Relaxed structures from a DFT study of the gas-phase silylation Hf(N(CH3)2)3Cp + SiH4 → Hf(N(CH3)2)2(SiH3)Cp + HN(CH3)2

They can include metastable forms and fragments. Learned potentials proposed many of the starting structures.

The products' complex (11 C, 27 H, 1 Hf, 3 N and 1 Si atoms, singlet), relaxed in ωB97X-D3(BJ):
43
pbc="F F F"
Hf -0.098 -0.293 -0.268
C 1.636 2.435 -0.563
H 1.279 3.241 -1.239
H 2.251 2.933 0.217
H 2.308 1.791 -1.147
N 0.538 1.685 0.003
C -0.33 2.569 0.76
H 0.203 3.065 1.599
H -1.186 2.019 1.181
H -0.745 3.377 0.124
C 2.648 -0.294 1.652
H 3.149 -0.419 2.628
H 3.169 -0.909 0.908
H 2.712 0.759 1.348
N 1.231 -0.68 1.724
C 0.577 -0.009 2.863
H 0.66 1.076 2.725
H 1.051 -0.285 3.82
H -0.486 -0.284 2.898
C -3.353 -0.233 -0.421
H -3.349 -0.88 0.467
H -3.769 -0.823 -1.264
H -4.067 0.591 -0.22
N -2.034 0.285 -0.712
C -2.117 1.266 -1.782
H -1.126 1.688 -2.014
H -2.526 0.829 -2.717
H -2.774 2.115 -1.506
C -0.071 -1.35 -2.52
H -0.998 -1.284 -3.088
C 0.291 -2.397 -1.638
H -0.296 -3.29 -1.428
C 1.561 -2.086 -1.086
H 2.107 -2.703 -0.372
C 1.982 -0.847 -1.621
H 2.916 -0.333 -1.398
C 0.968 -0.383 -2.501
H 0.989 0.548 -3.068
Si -1.343 -2.32 1.183
H -2.201 -3.275 0.405
H -0.314 -3.241 1.817
H -2.205 -1.975 2.37
H 1.165 -1.683 1.881

The reactants' complex (11 C, 27 H, 1 Hf, 3 N and 1 Si atoms, singlet), relaxed in ωB97X-D3(BJ):
43
pbc="F F F"
Hf 0.153 0.322 -0.388
C 2.111 2.743 -1.399
H 2.474 2.049 -2.17
H 2.984 3.047 -0.786
H 1.747 3.655 -1.914
N 1.078 2.137 -0.593
C 0.623 3.05 0.447
H 0.214 3.986 0.018
H 1.44 3.327 1.143
H -0.179 2.595 1.053
C -2.458 1.962 -1.106
H -3.232 2.359 -0.419
H -1.706 2.75 -1.261
H -2.953 1.774 -2.081
N -1.835 0.769 -0.578
C -2.778 -0.311 -0.377
H -3.274 -0.623 -1.319
H -3.576 -0.033 0.341
H -2.274 -1.2 0.042
C -0.705 0.022 2.629
H -0.47 0.816 3.368
H -1.669 0.277 2.163
H -0.844 -0.919 3.202
N 0.331 -0.098 1.627
C 1.615 -0.413 2.217
H 2.414 -0.395 1.458
H 1.898 0.32 2.999
H 1.627 -1.417 2.691
C 2.084 -0.721 -1.689
H 3.086 -0.321 -1.534
C 1.482 -1.764 -0.947
H 1.932 -2.315 -0.122
C 0.169 -1.959 -1.456
H -0.555 -2.692 -1.1
C -0.03 -1.05 -2.524
H -0.941 -0.943 -3.113
C 1.146 -0.275 -2.66
H 1.3 0.524 -3.384
Si -0.486 -4.204 1.509
H -0.413 -2.732 1.664
H -0.761 -4.849 2.818
H 0.803 -4.71 0.97
H -1.575 -4.544 0.556
